Calculated properties

According to r2SCAN, tetragonal Ba₅In₂Sn (No. 140) has a principal component of the electric field gradient at the indium site of -6.95 ×10²¹ V/m², an EFG asymmetry parameter η at the In site of 0.16, a magnitude of the In quadrupole coupling constant of 130 MHz, a highest NQR transition frequency for In of 21.6 MHz, a principal component of the electric field gradient at the tin site of 2.29 ×10²¹ V/m² and an EFG asymmetry parameter η at the Sn site of 0.00.

At the r2SCAN level, trigonal Mg₂Rh₃Ga (No. 164) shows a principal component of the electric field gradient at the magnesium site of 0.00 ×10²¹ V/m², a principal component of the electric field gradient at the gallium site of -0.19 ×10²¹ V/m², an EFG asymmetry parameter η at the Ga site of 0.00, a magnitude of the Ga quadrupole coupling constant of 0.769 MHz and a highest NQR transition frequency for Ga of 0.384 MHz.